* Co2O(PO4) in C2/c: DFT (r2SCAN) density 4.43 g/cm³, energy above competing phases 11 meV/atom, cohesive energy 5.15 eV/atom
* Ca2Ga2TaN5 in P1, no spin: DFT (r2SCAN) density 6.41 g/cm³, cohesive energy 5.21 eV/atom
* CuIr2O5 in Pmma: DFT (r2SCAN) density 10.03 g/cm³, energy above competing phases 48 meV/atom, cohesive energy 4.90 eV/atom, states at Fermi level 0.38 per eV per atom
* GeRuO3 in P2_1/c: DFT (r2SCAN) density 7.27 g/cm³, energy above competing phases 75 meV/atom, cohesive energy 5.11 eV/atom, states at Fermi level 0.14 per eV per atom
* Cs3PrN2 in Pbcn, spin-restricted: DFT (r2SCAN) density 5.27 g/cm³
* CuAl3O6 in Cm: DFT (r2SCAN) density 4.15 g/cm³, energy above competing phases 71 meV/atom, cohesive energy 5.74 eV/atom
* Ba2Ag4O3 in P6_3/mmc: DFT (r2SCAN) density 7.11 g/cm³, energy above competing phases 204 meV/atom, cohesive energy 3.83 eV/atom, states at Fermi level 0.04 per eV per atom
* NbCuAu3As3 in C2/m: r2SCAN+rVV10 density 11.63 g/cm³, energy above competing phases 83 meV/atom, cohesive energy 4.12 eV/atom, states at Fermi level 0.26 per eV per atom
* Hf6Zr2C in P-3m1: DFT (r2SCAN) density 11.16 g/cm³, energy above competing phases 39 meV/atom, cohesive energy 6.58 eV/atom, states at Fermi level 0.42 per eV per atom
* MnFe5B3 in C222: DFT (r2SCAN) density 7.28 g/cm³, energy above competing phases 35 meV/atom, cohesive energy 5.25 eV/atom, states at Fermi level 0.50 per eV per atom
* LaNi in Cmcm: DFT (r2SCAN) density 7.29 g/cm³, cohesive energy 4.55 eV/atom, states at Fermi level 0.986 per eV per atom
* SrZrN2 in P-6m2: DFT (r2SCAN) density 5.96 g/cm³, cohesive energy 5.59 eV/atom